DFT results

alpha-germanium, Pt diffusing interstitially, path: the lowest for long-range travel, charge 0 by PBEsol (remark: the same calculation in r2SCAN missed its lab check) → migration volume ΔVm = ∂Em/∂P -3.3 Å^3, dE_m/dε for in-plane biaxial strain, (001) plane (ε > 0 in tension, min. over orientations) 15 meV/%, strain derivative of the migration barrier for biaxial strain in the (001) plane (tensile positive), maximum over orientations 17 meV/%, (∂Em/∂ε)_min over orientations, uniaxial stress along [110], tension positive -14 meV/%, highest change in migration barrier per unit tensile strain over all orientations, uniaxial stress along [110] 31 meV/%
anatase TiO2 (I41/amd), Cl migration by the interstitial mechanism, path: the lowest for long-range travel within one plane, charge -1 by HSE06 (remark: a rival form or path lies close; not checked against measurements) → migration volume ΔVm = ∂Em/∂P -5.1 Å^3, slope of migration energy vs. tensile biaxial strain in the (001) plane -88 meV/%, (∂Em/∂ε)_min over orientations, uniaxial stress along [100], tension positive -98 meV/%, highest change in migration barrier per unit tensile strain over all orientations, uniaxial stress along [100] 28 meV/%
quartz (silicon dioxide) (P3_221), S diffusing interstitially, path: the lowest for long-range travel along one line, charge 0 by PBEsol (remark: a rival form or path lies close; not checked against measurements) → migration volume ΔVm = ∂Em/∂P -8.8 Å^3, slope of migration energy vs. tensile biaxial strain in the (001) plane 8 meV/%, (∂Em/∂ε)_min over orientations, uniaxial stress along [100], tension positive -4 meV/%, highest change in migration barrier per unit tensile strain over all orientations, uniaxial stress along [100] 18 meV/%
fcc metallic rhodium, H diffusing interstitially, path: the lowest for long-range travel by PBEsol (remark: this method missed its lab check) → migration volume ΔVm = ∂Em/∂P 1.2 Å^3, dE_m/dε for in-plane biaxial strain, (111) plane (ε > 0 in tension, min. over orientations) -83 meV/%, strain derivative of the migration barrier for biaxial strain in the (111) plane (tensile positive), maximum over orientations -16 meV/%, strain derivative of the migration barrier for uniaxial stress along [100] (tensile strain positive) -9 meV/%
wurtzite aluminum nitride (P6_3mc), Hf diffusing interstitially, path: the lowest for long-range travel within one plane, charge +2 by HSE06 (remark: a rival form or path lies close; not checked against measurements) → migration volume ΔVm = ∂Em/∂P -0.3 Å^3, slope of migration energy vs. tensile biaxial strain in the (001) plane -73 meV/%, (∂Em/∂ε)_min over orientations, uniaxial stress along [100], tension positive -71 meV/%, highest change in migration barrier per unit tensile strain over all orientations, uniaxial stress along [100] 42 meV/%
rutile germanium oxide (P4_2/mnm), vacancy-mediated F diffusion on the O sublattice, path: the lowest for long-range travel along one line, charge +3 by HSE06 (remark: the pair may not be bound; a rival form or path lies close; not checked against measurements) → migration volume ΔVm = ∂Em/∂P 2.1 Å^3, slope of migration energy vs. tensile biaxial strain in the (001) plane 36 meV/%, (∂Em/∂ε)_min over orientations, uniaxial stress along [100], tension positive -14 meV/%, highest change in migration barrier per unit tensile strain over all orientations, uniaxial stress along [100] 34 meV/%
C54 titanium disilicide (Fddd), F diffusing interstitially, path: the lowest for long-range travel along one line by r2SCAN (remark: a rival form or path lies close; not checked against measurements) → migration volume ΔVm = ∂Em/∂P 0.2 Å^3, slope of migration energy vs. tensile biaxial strain in the (001) plane 21 meV/%, strain derivative of the migration barrier for uniaxial stress along [100] (tensile strain positive) 41 meV/%
monoclinic zirconium oxide (P2_1/c), W diffusing interstitially, path: the lowest for long-range travel along one line, charge +2 by r2SCAN (remark: a rival form or path lies close; not checked against measurements) → migration volume ΔVm = ∂Em/∂P 2.8 Å^3, slope of migration energy vs. tensile biaxial strain in the (001) plane -199 meV/%, strain derivative of the migration barrier for uniaxial stress along [100] (tensile strain positive) 7 meV/%